Computed values

Task: estimate the TM result for Cl substituting for B (ClB) in Pt2Rh4Sc2B [I4/mmm] (on 1 of 4 sublattice sites) (remark: doubtful: it includes the strain energy of another functional's geometry).
Answer: substitutional energy 4.9 eV

Task: estimate the HSE06 result for Pd substituting for Cr (PdCr) in C15 Cr2Nb (on 1 of 16 sublattice sites) (remark: doubtful: it includes the strain energy of another functional's geometry).
Answer: substitutional energy -0.5 eV

Q: What does r²SCAN give for C substituting for N (CN) in K2N2F [P-1] (on 1 of 14 sublattice sites)?
A: The substitutional energy is -0.4 eV.

Q: What does r2SCAN+D3(BJ)-ATM give for S substituting for O (SO) (site 2 of 2) in 6H-barium ruthenium trioxide (on 1 of 18 sublattice sites)?
A: The substitutional energy is 3.1 eV.

Q: What does PET-MAD-S 1.6 (machine-learned potential) give for Zn substituting for Ga (ZnGa) in GaPtRh2Sc4 [R-3m] (on 1 of 4 sublattice sites)?
A: The substitutional energy is 0.4 eV.

Task: estimate the TM result for Pt substituting for Ag in Ti2Pd3Ag [P4mm] (1 in 4) (remark: doubtful: it includes the strain energy of another functional's geometry).
Answer: substitutional energy -1.3 eV

Task: estimate the r²SCAN result for Sb substituting for Ge (SbGe) in Ru2HfGe [Fm-3m] (on 1 of 8 sublattice sites).
Answer: substitutional energy 1.1 eV

Q: What does r²SCAN give for In substituting for Cu (InCu) in stannite HgCu2SiTe4 [I-42m] (on 1 of 8 sublattice sites) (remark: doubtful)?
A: The substitutional energy is 1.1 eV.

Task: estimate the r²SCAN result for Zn substituting for Ge (ZnGe) in Mn3GeC [Pm-3m] (on 1 of 7 sublattice sites) (remark: doubtful).
Answer: substitutional energy -0.3 eV

Q: What does r²SCAN give for Sc substituting for Hf (ScHf) (8-fold site) in Ir3Hf5 [P63/mcm] (on 1 of 20 sublattice sites)?
A: The substitutional energy is -0.1 eV.

Task: estimate the r²SCAN result for As substituting for O (AsO) (next to 6 Sr) in Sr3BaO4 [Pm-3m] (on 1 of 16 sublattice sites).
Answer: substitutional energy 6.0 eV

Task: estimate the optB88-vdW result for W substituting for Mo (site 1 of 3) in Mo3VS3Te5 [P1] (1 in 6) (remark: doubtful: it includes the strain energy of another functional's geometry).
Answer: substitutional energy 0.3 eV